First-principles data

reactant complex of the gas-phase oxidative addition Rh(C2H4)Cp + H2O → RhH(C2H4)Cp(OH), singlet state by r2SCAN-D4//ωB97X-D3(BJ) (remark: not checked against measurements) => enthalpy change from the free reactants at 298 K -63.4 kJ/mol
O vacancy in the vicinity of the a-InGaZn4O7/a-Al2O3 interface, 1.0 Å into the amorphous InGaZn4O7 from interface 1, total charge +1, reaction: H in the O vacancy → the vacancy + H on a nearby anion by DFT (r2SCAN) (remark: one path at one site in one model; only H's modes are counted; not checked against measurements) => change in forward barrier height due to zero-point energy, for hydrogen -0.063 eV, ZPE(TS) − ZPE(initial state), D isotope -0.044 eV, zero-point energy correction to the reverse barrier for hydrogen -0.182 eV, ΔZPE‡_rev (D) -0.129 eV, change in reaction energy due to zero-point energy, for hydrogen 0.119 eV, ZPE correction to the reaction energy (D) 0.084 eV